At the transition-state theory with Eckart tunneling on PW6B95-D3(BJ)//ωB97X-D3(BJ) (ωB97X-V for some structures) level, the gas-phase addition pathway from WOF4 + HF to W(OH)F5 (remark: not checked against measurements; may be far slower at low pressure) shows a log₁₀ of the rate coefficient in cm³ molecule⁻¹ s⁻¹ at 100 °C in the high-pressure limit of -21.8, a log₁₀ of the rate coefficient in cm³ molecule⁻¹ s⁻¹ at 200 °C in the high-pressure limit of -20.0, a log₁₀ of the rate coefficient in cm³ molecule⁻¹ s⁻¹ at 300 °C in the high-pressure limit of -18.8 and a log₁₀ of the rate coefficient in cm³ molecule⁻¹ s⁻¹ at 400 °C in the high-pressure limit of -17.9. At the level of a mean-field microkinetic model on rev-vdW-DF2 (worse than guessing on published processes), [RhCl(CO)2]2 + CH3CH2OH thermal ALD of Rh on an Rh(111) substrate (doses: 10 Pa for 2 s then 100 Pa for 10 s, with 5 s purges) (remark: this model missed its lab check; the model has no sink for the precursor's carbon, so any that stays limits growth; by-products leave only because the model's crowding weakens their binding; unlimited, CVD-like growth from an endless supply of gas) shows a net Rh gain per ALD cycle at a substrate temperature of 300 °C of 4.2 atoms/nm². According to r²SCAN with semicore states, an In atom (bonded to 6 O at 2.09 to 2.51 Å) in In2O3 in the amorphous state (sample 7, generated by quenching, no defect introduced) (remark: such values missed their lab check, which had only other elements; a learned potential made the glass) has a ¹¹⁵In quadrupole coupling C_Q (eQV_zz/h) of 304 MHz. According to r²SCAN, Ca on Al's site in InAl3As4 in P-43m (an ordered alloy) has an unpaired-electron count n_unp at a net charge of 0 of 1 and an unpaired-electron count n_unp at a net charge of -1 of 0.0.